Compound & Symmetry & Case & Functional & Remark & Result & observed \\
\hline
Sn$_2$AsTe & R$\bar{3}$m, no. 166 & - & optB86b-vdW & doubtful & mean Fermi velocity 6.997 10⁵ m/s & - \\
Sc$_2$TiZn$_3$ & Cmmm, no. 65 & - & HSE & - & net moment 0.19 μB per atom & - \\
K$_2$MgZnSTe$_2$ & Cm, no. 8 & using the K$_2$ZnCdSTe$_2$ cell parameters & HSE & - & calculated smallest direct gap 2.917 eV & - \\
Ni$_7$Al & I4/mmm, no. 139 & +1.5% biaxial strain parallel to (100) & SCAN & - & net moment 0.49 μB per atom & - \\
Ir$_6$Zn$_3$AlGa$_2$ & Immm, no. 71 & - & HSE & - & calculated band gap 0.00 eV & - \\
LuCuO$_2$ & P6$_3$/mmc, no. 194 & - & GGA-PBEsol & - & volume 14.3 Å³ per atom & - \\
zinc-blende CdS & - & - & r²SCAN & - & calculated band gap 1.54 eV & band gap 2.42 eV (sphalerite, 298 K) \\
LiZrRhPb & F$\bar{4}$3m, no. 216 & - & PET-OMAD-S+D3(BJ) (machine-learned potential) & - & shear modulus (Hill average) 57.62 GPa; Young's modulus (Hill average) 151.4 GPa; elastic constant C11 181.3 GPa; elastic constant C12 112.1 GPa; elastic constant C44 81.07 GPa; Poisson's ratio (Hill average) 0.313 & - \\
Ga$_3$B$_2$As$_4$Sb & Cm, no. 8 & - & GGA-PBEsol & - & density of states within about 0.2 eV of the Fermi level 0.046 states/eV per atom & - \\
AgSiSb & R3m, no. 160 & - & GW (G0W0 from HSE06) & - & calculated band gap 1.12 eV & - \\
NbSi$_2$ & Cmcm, no. 63 & +2.4% biaxial strain parallel to (001), zero out-of-plane strain & HSE & - & calculated band gap 0.00 eV & unstrained NbSi2 (P6222): band gap 0 eV (a metal, no gap) \\
Rb$_4$AuI$_2$Cl & P2/m, no. 10 & - & GGA-PBEsol & - & volume 42.9 Å³ per atom & - \\
Hf$_4$InAl & P$\bar{6}$m2, no. 187 & - & r2SCAN+SOC & - & density of states within about 0.2 eV of the Fermi level 0.911 states/eV per atom & - \\
Sn$_2$PbGeSe$_2$Te$_2$ & Pm, no. 6 & - & TM & doubtful: it includes the strain energy of another functional's geometry & energy of mixing from SnGeSeTe and SnPbSeTe in the P21/m structure 3.736 meV/atom & - \\
TaWRu$_4$Pt$_2$ & C2/m, no. 12 & - & r²SCAN & - & energy of formation -0.29 eV per atom & - \\
Mg$_2$SiO$_4$ & P$\bar{3}$m1, no. 164 & -1.2% uniaxial strain parallel to [1$\bar{1}$00] & HSE & - & calculated smallest direct gap 6.702 eV & unstrained Mg2SiO4 (forsterite, Pnma): band gap 8.8 eV \\